When YWN3 (Pm) is calculated with r2SCAN meta-GGA, the mean Y on-site force constant is 226 N/m, the mean W on-site force constant is 632 N/m and the mean N on-site force constant is 276 N/m. When mobile electrons in hemimorphite (Zn4Si2O7(OH)2·H2O) is calculated with r2SCAN+SOC, the Seebeck coefficient at room temperature and a carrier concentration of 1e+18 cm⁻³ is -384 uV/K, the Seebeck coefficient at room temperature and a carrier concentration of 1e+19 cm⁻³ is -195 uV/K and the Seebeck coefficient at room temperature and a carrier concentration of 1e+20 cm⁻³ is -60 uV/K. We ran r2SCAN and r2SCAN+rVV10 on CuAlP2Se6 (R3) (remark: signs depend on the cell's orientation) and found that its ionic Pockels coefficient r33 is 0.88 pm/V, its ionic Pockels coefficient r22 is -0.08 pm/V, its ionic Pockels coefficient r51 is -0.14 pm/V, its ionic Pockels coefficient r13 is -0.20 pm/V, its ionic Pockels coefficient r11 is -0.19 pm/V and its ionic Pockels coefficient r41 is -0.02 pm/V. When BiScO3 (C2/m) is calculated with r2SCAN meta-GGA (remark: has imaginary modes), the electronic part of the relative permittivity (εel) is 5.21, the index of refraction (n) is 2.28, the refractive index anisotropy (Δn) is 0.073, the reflectivity below the band gap is 0.153, the electronic contribution to the polarizability is 9.97 Å³ per formula unit and the highest LO frequency of the IR-active modes is 632 cm^-1. We ran r2SCAN+SOC on electrons in LiSi (I41/a) (remark: The undoped crystal's own electrons and holes change the coefficient by 10 μV/K or more up to 10¹⁹ per cm³ at 300 K, up to 10²⁰ at 600 K and up to 10²⁰ at 900 K, and the second set's often at heavier doping and lower temperature too. Those values hang on the gap, and on giving electrons and holes the same relaxation time. r2SCAN usually makes a gap too narrow. HSE06 gives these bands a gap of 0.23 eV) and found that its Seebeck coefficient at room temperature and a carrier concentration of 1e+18 cm⁻³ is -84 uV/K, its Seebeck coefficient at room temperature and a carrier concentration of 1e+19 cm⁻³ is -196 uV/K, its Seebeck coefficient at room temperature and a carrier concentration of 1e+20 cm⁻³ is -120 uV/K and its Seebeck coefficient at room temperature and a carrier concentration of 1e+21 cm⁻³ is -45 uV/K. We ran r2SCAN meta-GGA on La3WO6Cl3 (P63/m) and found that its lattice vibrational free energy at 50 K is 53 meV per atom, its lattice vibrational free energy at 100 K is 51 meV per atom, its lattice vibrational free energy at 200 K is 38 meV per atom, its lattice vibrational free energy at 298 K is 16 meV per atom, its lattice vibrational free energy at 600 K is -88 meV per atom and its lattice vibrational free energy at 1000 K is -283 meV per atom. We ran r2SCAN meta-GGA on SrAuF4 (I4/mcm) (at 300 K) and found that its phonon thermal conductivity in the a direction inside one 100 nm grain is 2.5 W/(m·K), its b-axis lattice thermal conductivity of a single 100 nm grain is 2.5 W/(m·K) and its grain-interior phonon thermal conductivity parallel to c at 100 nm grain size is 3.2 W/(m·K). When Ba2YO3Br (P4/nmm) is calculated with r2SCAN meta-GGA (remark: has imaginary modes), the most imaginary phonon frequency is -81 cm^-1, the upper limit of the phonon spectrum is 649 cm^-1 and the highest zone-center longitudinal optical phonon frequency is 638 cm^-1. We ran r2SCAN meta-GGA on CsNbN2 (Fd-3m) (remark: has imaginary modes) and found that its most imaginary phonon frequency is -103 cm^-1 and its upper limit of the phonon spectrum is 1078 cm^-1. When Ca6SnO8 (Fm-3m) is calculated with r2SCAN meta-GGA, the rms atomic displacement of calcium per Cartesian direction at 298 K is 0.075 Å, the rms atomic displacement of tin per Cartesian direction at 298 K is 0.058 Å and the rms atomic displacement of oxygen per Cartesian direction at 298 K is 0.076 Å. We ran r2SCAN meta-GGA on Cu3VTe3Se (R3m) and found that its specific heat at constant volume at 298 K is 0.268 J/g·K. We ran r2SCAN meta-GGA on ordered Mg0.125Zn0.875O (P3m1) and found that its rms atomic displacement of magnesium per Cartesian direction at 0 K is 0.050 Å, its rms atomic displacement of zinc per Cartesian direction at 0 K is 0.043 Å and its rms atomic displacement of oxygen per Cartesian direction at 0 K is 0.054 Å. We ran r2SCAN+rVV10 on Sr3AsN (Pnma) and found that its average Sr vibrational frequency ωav is 116 cm^-1, its average As vibrational frequency ωav is 110 cm^-1 and its average N vibrational frequency ωav is 339 cm^-1. When Nb2O5 (P21/m) (at 300 K) is calculated with r2SCAN+rVV10, the median speed of the phonons responsible for heat conduction along the hardest heat-flow direction is 1.5 km/s and the τ_median of heat carriers along the axis of smallest κ is 6.5 ps. When Zr3GeO8 (I-42m) is calculated with r2SCAN meta-GGA, the specific heat at constant volume at 298 K is 0.463 J/g·K. We ran r2SCAN+rVV10 on K8SnSb4 (Fd-3m) and found that its specific heat at constant volume at 298 K is 0.346 J/g·K.